## TiAl2 [Cmmm], -3% biaxial strain in the (100) plane
hybrid DFT (HSE06) results
lowest Γ-point phonon frequency excluding acoustic modes (imaginary reported as negative): 220.8 cm-1

## Al2PtRh [P4/mmm]
optPBE-vdW results
lowest Γ-point phonon frequency excluding acoustic modes (imaginary reported as negative): 65.29 cm-1